DFT results

Task: estimate the PBE+D3(BJ) result for AuSbPBr (space group P3m1, No. 156) (under 1 GPa pressure).
Answer: lattice constant a 3.604 Å, lattice constant c 17.61 Å, density 7.203 g/cm³, mean distance to the nearest neighbour 2.488 Å, longest distance from Au to its first shell of neighbours 2.602 Å and change in volume -2.309 %